First-principles data

According to r2SCAN ΔSCF on r2SCAN+rVV10 geometries, a surface W atom (bonded to 10 W, and to F of the adsorbate; 0.1 Å above the adsorbate-free surface's top heavy atom; one of 7 alike) beside the adsorbed product of the step WF5* → WF4* + F* (earlier: WF6 dissociates at its bond to F) on pristine tungsten (110) substrate (surface coverage 0.88 nm⁻²) (remark: its lab check passed, but had no case like this; the product may have lower forms) has a core-level W 4f7/2 binding energy (from the Fermi level, calibrated to one measured line) of 31.45 eV, a core-level W 4f7/2 binding-energy shift (relative to the substrate's own line) of 0.06 eV, an initial-state part of the W 4f7/2 shift (relative to the substrate's own line) of 0.23 eV and a final-state (screening) part of the W 4f7/2 shift (relative to the substrate's own line) of -0.17 eV.

According to r2SCAN ΔSCF on r2SCAN+rVV10 geometries, a W atom (in Cl4W; bonded to 4 Cl, and to 2 Si and 2 Ti of the surface) of reacted WCl5 (split into Cl4W (on Si and Ti) and Cl (on Ti)) on clean (001) face of TiSi2 in the C54 structure (surface coverage 0.64 nm⁻²) (remark: its lab check passed, but had no case like this; the thin slab distorts; the surface is metastable, as it has a lower form; its calibration, in a metal, may not carry over; other products may be lower; about the mean of a spin-split line; less sure for a transition metal in a compound) has a core-level W 4f7/2 binding energy (from the Fermi level, calibrated to one measured line) of 31.69 eV.

At the PBEsol ΔSCF on r2SCAN+rVV10 geometries level, a W atom (in F5W; bonded to 5 F, and to O of the surface) of reacted WF6 (split into F5OW (with O from the slab, with no bond to the surface) and F (on Mg)) on hydroxylated (111) surface of MgO with a bridging OH coverage of 13.1 nm⁻² (surface coverage 1.09 nm⁻²) (remark: its lab check passed, but had no case like this; its calibration, in a metal, may not carry over; other products may be lower; less sure, as electrons probably drifted into a level that the hole pulls down; less sure for a transition metal in a compound) shows a core-level W 4f7/2 binding energy (from the vacuum level of the adsorbate-free surface, calibrated to one measured line) of 39.35 eV.

At the r2SCAN ΔSCF on r2SCAN+rVV10 geometries level, a W atom (in Cl5W; bonded to 5 Cl, and to Co and Si of the surface) of reacted WCl6 (split into Cl5W (on Co and Si) and Cl (on Si)) on bare CoSi2(111), ending in a Si-Co-Si trilayer (coverage 0.91 per nm²) (remark: its lab check passed, but had no case like this; its calibration, in a metal, may not carry over; other products may be lower; less sure for a transition metal in a compound) shows a core-level W 4f7/2 binding energy (from the Fermi level, calibrated to one measured line) of 32.44 eV.

According to RPBE ΔSCF on r2SCAN+rVV10 geometries, a W atom (bonded to 4 N) of intact adsorbed W(NtBu)2(NMe2)2 on pristine copper (111) substrate (surface coverage 0.67 nm⁻²) (remark: its lab check passed, but had no case like this; its calibration, in a metal, may not carry over; less sure for a transition metal in a compound) has a core-level W 4f7/2 binding energy (from the Fermi level, calibrated to one measured line) of 33.03 eV.